compound & system & theory & remark & binding energy (positive if bound) relative to 2 separate atoms of interstitial H 8.1 Å into the GaAs (Fermi level at the CBM of GaAs) [eV] \\
\hline
arsenic vacancy with 2 added hydrogen atoms near the interface of Al₂O₃ on Ga-terminated GaAs(001) & 1.7 Å into the GaAs from interface 1, the upper cation-terminated (001) face of GaAs against Al2O3 & r2SCAN & one site in one model; the defect moves or rebonds away from this site; includes a wider rearrangement of the stack; not checked against measurements & 4.00 \\